Calculated properties

Within r²SCAN, P8Se11S [P1] is found to have a calculated minimum direct band gap of 2.125 eV.
orthorhombic Cs3RbOI2 [No. 71] was studied in HSE, where its calculated minimum direct band gap equals 1.984 eV.